When Mg$_{4}$ZnSe$_{5}$ (space group P2$_{1}$, #4) (temperature: 900, bands: hse06, carriers: electrons, doping: 19) is calculated with AMSET without the carriers' screening of phonons (r²SCAN's bands fitted to HSE06's, with spin-orbit coupling), the Seebeck coefficient with 10¹⁹ electrons per cm³ at 900 K by AMSET is -240 μV/K, the peak power factor with electrons at 900 K by AMSET is 3.9 μW/(cm K²), the peak power factor with electrons at 900 K by AMSET along the best axis is 4.2 μW/(cm K²), the ratio of the best axis's peak power factor with electrons at 900 K by AMSET to the worst axis's at that doping is 1.1 and the peak figure of merit with electrons at 900 K for an assumed lattice is 0.28. When BaIn$_{2}$Sb$_{4}$ (space group Pnma, #62) is calculated with AMSET without the carriers' screening of phonons (r²SCAN's bands fitted to HSE06's, with spin-orbit coupling), the Seebeck coefficient with 10¹⁹ electrons per cm³ at 900 K by AMSET is -344 μV/K and the rate at which polar phonons scatter electrons in the pure crystal at 900 K is 103.8 per ps. When chalcopyrite MgSnAs2 (space group I-42d) is calculated with AMSET without the carriers' screening of phonons (r²SCAN's bands fitted to HSE06's, with spin-orbit coupling), the Seebeck coefficient with 10¹⁹ electrons per cm³ at 900 K by AMSET is -171 μV/K, the rate at which polar phonons scatter electrons in the pure crystal at 900 K is 37.8 per ps and the share of polar phonons in the pure crystal's scattering of electrons at 900 K is 93 %. When Ga2SiS (space group I-42d) is calculated with AMSET without the carriers' screening of phonons (r²SCAN's bands fitted to HSE06's, with spin-orbit coupling), the Seebeck coefficient with 10¹⁹ electrons per cm³ at 900 K by AMSET is -494 μV/K, the rate at which polar phonons scatter electrons in the pure crystal at 900 K is 85.8 per ps and the share of polar phonons in the pure crystal's scattering of electrons at 900 K is 83 %. We ran AMSET without the carriers' screening of phonons (r²SCAN's bands fitted to HSE06's, with spin-orbit coupling) on Mg$_{2}$SnGeAs$_{4}$ (space group I-4, #82) and found that its Seebeck coefficient with 10¹⁹ electrons per cm³ at 900 K by AMSET is -208 μV/K, its rate at which polar phonons scatter electrons in the pure crystal at 900 K is 37.0 per ps, its share of polar phonons in the pure crystal's scattering of electrons at 900 K is 89 % and its conductivity with 10¹⁹ electrons per cm³ at 900 K by AMSET is 239 S/cm. We ran AMSET without the carriers' screening of phonons (r²SCAN's bands fitted to HSE06's, with spin-orbit coupling) on CuZn$_{2}$AlTe$_{4}$ (space group I-42m, #121) and found that its Seebeck coefficient with 10¹⁹ electrons per cm³ at 900 K by AMSET is -292 μV/K and its rate at which polar phonons scatter electrons in the pure crystal at 900 K is 66.6 per ps. When Ga2GeTe (space group I-42d) is calculated with AMSET without the carriers' screening of phonons (r²SCAN's bands fitted to HSE06's, with spin-orbit coupling), the Seebeck coefficient with 10¹⁹ electrons per cm³ at 900 K by AMSET is -301 μV/K, the rate at which polar phonons scatter electrons in the pure crystal at 900 K is 27.2 per ps, the share of polar phonons in the pure crystal's scattering of electrons at 900 K is 71 % and the conductivity with 10¹⁹ electrons per cm³ at 900 K by AMSET is 362 S/cm. We ran AMSET without the carriers' screening of phonons (r²SCAN's bands fitted to HSE06's, with spin-orbit coupling) on Zn$_{5}$SeS$_{4}$ (space group I-4, #82) (temperature: 900, bands: hse06, carriers: electrons, doping: 19) and found that its Seebeck coefficient with 10¹⁹ electrons per cm³ at 900 K by AMSET is -231 μV/K, its peak power factor with electrons at 900 K by AMSET is 4.6 μW/(cm K²), its peak power factor with electrons at 900 K by AMSET along the best axis is 4.6 μW/(cm K²), its ratio of the best axis's peak power factor with electrons at 900 K by AMSET to the worst axis's at that doping is 1.0 and its peak figure of merit with electrons at 900 K for an assumed lattice is 0.32. When MgBe$_{2}$Se$_{3}$ (space group Cmc2$_{1}$, #36) (temperature: 900, bands: hse06, carriers: electrons, doping: 19) is calculated with AMSET without the carriers' screening of phonons (r²SCAN's bands fitted to HSE06's, with spin-orbit coupling), the Seebeck coefficient with 10¹⁹ electrons per cm³ at 900 K by AMSET is -526 μV/K, the peak power factor with electrons at 900 K by AMSET is 30.6 μW/(cm K²), the peak power factor with electrons at 900 K by AMSET along the best axis is 33.0 μW/(cm K²), the ratio of the best axis's peak power factor with electrons at 900 K by AMSET to the worst axis's at that doping is 1.1 and the peak figure of merit with electrons at 900 K for an assumed lattice is 1.39. When BiGa$_{2}$Se$_{4}$ (space group P4/nnc, #126) (temperature: 900, bands: hse06, carriers: electrons, doping: 19) is calculated with AMSET without the carriers' screening of phonons (r²SCAN's bands fitted to HSE06's, without spin-orbit coupling), the Seebeck coefficient with 10¹⁹ electrons per cm³ at 900 K by AMSET is -574 μV/K, the peak power factor with electrons at 900 K by AMSET is 8.4 μW/(cm K²), the peak power factor with electrons at 900 K by AMSET along the best axis is 12.1 μW/(cm K²), the ratio of the best axis's peak power factor with electrons at 900 K by AMSET to the worst axis's at that doping is 1.8 and the peak figure of merit with electrons at 900 K for an assumed lattice is 0.58. We ran AMSET without the carriers' screening of phonons (r²SCAN's bands fitted to HSE06's, with spin-orbit coupling) on BaCuCl$_{3}$ (space group Cmcm, #63) (temperature: 900, bands: hse06, carriers: electrons, doping: 19) and found that its Seebeck coefficient with 10¹⁹ electrons per cm³ at 900 K by AMSET is -422 μV/K, its peak power factor with electrons at 900 K by AMSET is 2.7 μW/(cm K²), its peak power factor with electrons at 900 K by AMSET along the best axis is 7.0 μW/(cm K²), its ratio of the best axis's peak power factor with electrons at 900 K by AMSET to the worst axis's at that doping is 42.4 and its peak figure of merit with electrons at 900 K for an assumed lattice is 0.21. We ran AMSET, without screening, in r²SCAN with spin-orbit coupling on ZnBeTe$_{2}$ (space group P-4m2, #115) (temperature: 900, carriers: electrons, doping: 19) and found that its Seebeck coefficient with 10¹⁹ electrons per cm³ at 900 K by AMSET is -350 μV/K.